amorphous In-Ga-Zn oxide (In:Ga:Zn = 1:4:1), Ga atom (with a share of the trapped electrons; neighbours O at 1.88, 1.90 and 1.91 Å; nearest metal Ga at 2.44 Å; 2.62 Å from the defect) at an O vacancy holding one H (charge -1; as H on metal; the missing O was bonded to 1 In, 2 Ga and 1 Zn; nearest metals Ga at 1.7 Å, Zn at 2.1 Å, In at 2.3 Å, Ga at 2.6 Å and Ga at 3.4 Å)
functional: HSE06 ΔSCF on r2SCAN geometries
remark: not checked against measurements; a learned potential made the glass; metals trap two of the electrons, and in HSE06 such forms are almost never as stable as charge +1; includes a lasting rearrangement of the glass; without the cell's charged background, about 0.2 eV higher per unit of positive charge
core-level Ga 2p binding-energy shift (relative to its element's mean in the defect-free film): -0.35 eV

NH2/NH-terminated β-Si3N4(0001) (6.0 NH2 nm⁻², 6.0 NH nm⁻²), band of the symmetric N-H stretch of NH2 bonded to Hf (2 modes per cell) at the reacting site after the step N-Hf(NH2)(NMe2)2* + NH3 → N-Hf(NH2)2(NMe2)* + HNMe2 (earlier: Hf(NMe2)4 binds at N-H and loses NMe2 as HNMe2, then NH3 replaces the grafted group's NMe2 with NH2, releasing HNMe2), 1.5 nm² cell
functional: r2SCAN+rVV10
remark: the product may have lower forms
mean length of the stretching bonds: 1.012 Å
Cartesian force constant between the bond's two atoms (along the bond): 41.7 eV/Å²